Calculated properties

HSE predicts that KTlAg2Se2 [P21/m] has a computed electronic band gap of 1.26 eV.
HSE gives ThGeS3 [Pnma] a computed electronic band gap of 2.28 eV.
r²SCAN predicts that Ag₂CsTaTe₄ [No. 3] has a computed electronic band gap of 1.32 eV.
HSEsol predicts that CuK₃S₂ [No. 167] has a computed electronic band gap of 3.30 eV.
HSE predicts that BrIrSe₂ [No. 62] has a computed electronic band gap of 0.58 eV.
r²SCAN predicts that LuTiO3 [R32] (no spin) has a computed electronic band gap of 0.09 eV.
HSE gives AsBiO₅Pb [No. 12] a computed electronic band gap of 3.75 eV.
r²SCAN+D4 predicts that BrI₇Nb₂ [No. 8] has a computed electronic band gap of 0.59 eV.
HSE predicts that Ag2CO3 [P-62m] has a computed electronic band gap of 2.07 eV. In experiments on Ag2CO3 (monoclinic, P21/m), the band gap is 2.5 eV.
HSE predicts that AlS₂Tl [No. 15] has a computed electronic band gap of 2.16 eV.
r²SCAN+U predicts that FeLa₃O₅ [No. 12] has a computed electronic band gap of 0.00 eV.
r²SCAN gives BaNa₂SnTe₄ [No. 121] a computed electronic band gap of 0.81 eV.